DFT results

DFT-LDA gives rhombohedral SrAl2TiO6 [R32] (remark: doubtful) an effective mass of electrons of 2.35 m₀.

r2SCAN meta-GGA gives tetragonal Ti4CoCu3 [I4mm] (under biaxial strain of +0.8% in the (001) plane) a strain perpendicular to the (001) plane of -1.035 %.